Calculated properties

Compound & Space group & Case & Functional & Remark & Result \\
\hline
Si3H8* → SiH3SiH2* + SiH3* on tetragonal MoSi2(112) (Si-terminated) with 9.7 CO/nm² preadsorbed & - & supercell area of 1.24 nm² & harmonic transition-state theory on r2SCAN+rVV10//rev-vdW-DF2 & the same calculation in rev-vdW-DF2 missed its lab check on clean surfaces' barriers; the surface itself rearranges; the layer rearranges into a lower form than its reference; the layer has a lower arrangement that the search missed; counts from the reactant's rearranged layer; may include a further rebuilding of the surface; only an estimate, as no saddle converged & log10 of the forward rate constant in s⁻¹ (200 °C) -16.7; log10 of the forward rate constant in s⁻¹ (300 °C) -11.2; log10 of the forward rate constant in s⁻¹ (400 °C) -7.3 \\
the gas-phase reaction Ru(dmpd)2 + SiH(NH2)3 → RuH(dmpd) + Si(NH2)3(CH(C(CH2)(CH3))2) & - & second reactant: a molecular model of a hydride on nitride; surface modeled: silicon nitride; dmpd: 2,4-dimethylpentadienyl & ωB97X-D3(BJ) & - & reaction entropy at 298 K and 1 bar 55.9 J/(mol K); zero-point contribution to the reaction enthalpy -10.7 kJ/mol \\
the aqueous cleavage of the Si-O bond of SiF3-OSi(OH)3 (a cluster model of SiO2) by water & - & 2 further explicit waters, in pure water, associative path & ωB97M-V/SMD//B3LYP-D4 & this method missed its lab check & Gibbs energy of the third intermediate relative to the separated reactants (adduct, 25 °C) 24.9 kJ/mol; Gibbs energy of the fourth transition state relative to the separated reactants (Si-O breaks, 25 °C) 34.4 kJ/mol; Gibbs energy of the product complex relative to the separated reactants (25 °C) 17.6 kJ/mol \\
the aqueous cleavage of the Al-N bond of AlCl2(H2O)-NH2 (a cluster model of AlN) by H3PO4 & - & 3 further explicit waters, etchant at 1 mol/L, a path on which the metal first binds the new group & LC-ωPBE-D3(BJ)/SMD//B3LYP-D4 & this method missed its lab check; the metal has fewer neighbors than in many solids, so may react far more easily than its film; the metal may hold too few waters; ωB97M-V's barriers on metals are below measured ones & Gibbs energy barrier at 25 °C (largest rise from the reactants or any minimum reached first) 66.1 kJ/mol; log10 of the Eyring rate per bond in s⁻¹ (25 °C, 1 mol/L of etchant) 1.2 \\
TiB2 & P6/mmm & substitutional hafnium impurity at the titanium site, chemical potentials bounded by the elemental phases or spontaneous vacancy formation, competing compounds not considered & RPBE on r2SCAN geometries & not checked against measurements; may not be converged with the cell's size & solution energy (Ti-rich, Hf from bulk Hf) 0.50 eV; solution energy (B-rich, Hf from bulk Hf) -2.61 eV \\
a-Al2O3/a-In3GaZn2O8 stack & - & O atom (bonded to 2 Al at 1.71 to 1.75 Å and 1 In at 2.16 Å; 2.9 Å from the defect's centre; 0.9 Å into the amorphous In3GaZn2O8 from the interface) at an O vacancy (charge +2; 1.2 Å into the amorphous Al2O3 from the interface) in a stack & PBEsol ΔSCF on HSE06 geometries & atoms' shifts narrowly missed their lab check; one small model of the interface; includes a wider rearrangement of the stack & core-level O 1s binding-energy shift (relative to the same atom without the defect) 0.63 eV; initial-state part of the O 1s shift (relative to the same atom without the defect) 0.66 eV; final-state (screening) part of the O 1s shift (relative to the same atom without the defect) -0.03 eV \\
the reaction Al(CH3)2Cl* → Al(CH3)2* + Cl* on Al-terminated RuAl(100) precovered with 13.0 F per nm² & - & 1.07 nm² cell & RPBE//rev-vdW-DF2 & the surface itself rearranges; the layer rearranges into a higher form than its reference, and a lower one may exist; an adsorbed state may be short-lived & activation barrier from the adsorbed reactant 0.45 eV \\
Mn diffusion along the coincidence interface of Cu(111) with bcc Ta(110) & - & 14:10 surface cells in registry, relative rotation 10.2°, tantalum strained by 3.1% and -2.7% & DFT (r2SCAN) & this method missed its lab check; an idealized interface; may depend on the cell's width & activation energy including any defect formation (along [-101]) 1.65 eV; activation energy including any defect formation (along [1-21]) 1.65 eV; activation energy in the easiest direction minus the bulk's -0.24 eV; activation energy in the easiest direction minus the bulk's, plus the segregation energy -0.34 eV \\